Simulation summary

crystal & symmetry & system & theory & remark & result \\
\hline
alpha-quartz SiO2 & - & Hg-on-Si substitution, net spin 1 μB at charge -1 and 0 μB at charge -2, in a metastable form at charge -2 & DD-r²SCAN & such values missed their lab check & vertical emission energy if radiative (electron capture at charge -1) 3.51 eV; vertical photoionization energy (electron release from charge -2) 6.19 eV; vertical emission energy if radiative (hole capture at charge -2) 4.39 eV; vertical photoionization energy (hole release from charge -1) 7.07 eV \\
InGaZnO4 (indium gallium zinc oxide) & P2/m & complex of a Sn-on-Ga substitution and an O vacancy defect, with its cations ordered, on the O site with 2 Ga + 2 Zn neighbours at a mean 1.99 Å, net spin 1 μB at charge +2 and 0 μB at charge +1 & DD-r²SCAN & one charge is never the lowest (negative U); the pair isn't bound at some charges; such values missed their lab check & vertical emission energy if radiative (electron capture at charge +2) 1.31 eV; vertical photoionization energy (electron release from charge +1) 3.51 eV; vertical emission energy if radiative (hole capture at charge +1) 0.57 eV; vertical photoionization energy (hole release from charge +2) 2.78 eV \\
monoclinic ZrO2 & P21/c & Te on O's site, on the O site with 4 Zr neighbours at a mean 2.21 Å, net spin 1 μB at charge +5 and 0 μB at charge +4, in a metastable form at charge +5 & DD-r²SCAN & it has rearranged away from the named sites; one charge is never the lowest (negative U); an unsure charge correction; such values missed their lab check & vertical emission energy if radiative (electron capture at charge +5) 3.68 eV; vertical photoionization energy (electron release from charge +4) 5.73 eV \\
beta-Si3N4 & P63/m & N vacancy defect, on the N site with 3 Si neighbours at a mean 1.73 Å, net spin 0 μB at charge +3 and 1 μB at charge +2 & HISS & one charge is never the lowest (negative U); such values missed their lab check & vertical emission energy if radiative (electron capture at charge +3) 2.99 eV; vertical photoionization energy (hole release from charge +3) 3.64 eV \\
ZnO (zinc oxide) & - & Ag-on-Zn substitution, net spin 2 μB at charge +1 and 1 μB at charge 0 & r2SCAN meta-GGA & one charge would lose its carrier to a band; such energies were too low in their lab check & vertical emission energy if radiative (electron capture at charge +1) 1.07 eV; vertical photoionization energy (hole release from charge +1) 0.19 eV \\
monoclinic HfO2 & P21/c & interstitial Ru atom, net spin 2 μB at charge +2 and 1 μB at charge +1 & HSE06 hybrid DFT & the spin is unsure; the host also self-traps holes; such energies were too low in their lab check & vertical emission energy if radiative (hole capture at charge +1) 1.84 eV; vertical photoionization energy (hole release from charge +2) 3.57 eV \\
Si & - & S-vacancy complex, net spin 1 μB at charge +1 and 0 μB at charge 0 & r2SCAN meta-GGA & the spin is unsure; a lower electronic state was found; such energies were too low in their lab check & vertical emission energy if radiative (electron capture at charge +1) 0.18 eV; vertical photoionization energy (electron release from charge 0) 0.64 eV; vertical emission energy if radiative (hole capture at charge 0) 0.13 eV; vertical photoionization energy (hole release from charge +1) 0.59 eV \\
β-Ga2O3 & - & As-on-O substitution, on the O site with 3 Ga neighbours at a mean 1.91 Å, net spin 1 μB at charge +2 and 0 μB at charge +1, in a metastable form at charge +1 & r2SCAN meta-GGA & one charge is never the lowest (negative U); the host also self-traps holes; such energies were too low in their lab check & vertical emission energy if radiative (hole capture at charge +1) 0.41 eV; vertical photoionization energy (hole release from charge +2) 2.43 eV \\